Simulation summary

Within HSE06 hybrid DFT, potassium lanthanum palladium oxide (KLaPdO3) (space group C2/m) is found to have a calculated E_g^dir of 2.58 eV.

Within HSE06 hybrid DFT, stannite Cu2HgSnSe4 (space group I-42m) is found to have a calculated E_g^dir of 0.35 eV, a mass density of 6.35 g/cm³ and an energy relative to competing phases of -17 meV per atom. Experimentally, it has a band gap of 0.17 eV (stannite, 300 K, direct) and a density of 6.45 g/cm³ (tetragonal).

Within HSE06 hybrid DFT, barium cadmium chloride (Ba2CdCl6) (space group P-62m) is found to have a calculated E_g^dir of 4.38 eV.

Within HSE06 hybrid DFT, Sm2O2(CN2) (space group P-3m1) (remark: 4f levels left out) is found to have a calculated E_g^dir of 5.11 eV.